Computed values

formula; case; functional; remark; result
Ru(acac)3* → Ru(acac)2* + acac* on O-precovered Ru(10-15) (5.9 O/nm²); 1.69 nm² cell, acac: acetylacetonate; rev-vdW-DF2; "this method missed its lab check on clean surfaces' barriers; the layer rearranges into a higher form than its reference, and a lower one may exist; the search may have missed a lower arrangement of the layer"; "reaction barrier measured from the adsorbed reactant 0.67 eV; transition-state level on the energy profile, with the gas-phase reactant as zero -2.49 eV"
Ir(111) surface step CH3CH2OH(a) → CH3CHOH(a) + H(a) (1.9 MeCp/nm² preadsorbed); simulation cell of 1.61 nm² in the surface plane; r²SCAN+rVV10//rev-vdW-DF2; the same calculation in rev-vdW-DF2 missed its lab check on clean surfaces' barriers; "reaction barrier measured from the adsorbed reactant 0.65 eV; reverse barrier height, E_b,rev, from products at infinite separation on the surface 0.94 eV"